First-principles data

Formula	Space group	Method	Formation energy [eV per atom]
CoMg$_{2}$F$_{6}$	P4$_{2}$/mnm, No. 136	r2SCAN+U	-3.35
Ni$_{3}$Th$_{2}$S$_{2}$	R-3m, No. 166	DFT-r2SCAN	-1.01
MnFeO3(OH)	Pmn21	r2SCAN+U	-1.62
MoAl$_{2}$PtO$_{6}$	Cmmm, No. 65	DFT-r2SCAN	-2.23
PtBaSi$_{3}$	I4mm, No. 107	DFT-r2SCAN	-0.64
BaGeN$_{2}$	I-42d, No. 122	r2SCAN+rVV10	-0.71
thallium cobalt trichloride	P6$_{3}$/mmc, No. 194	r2SCAN+rVV10	-1.14
K2NiPdF6	C2/m	r2SCAN+U	-2.37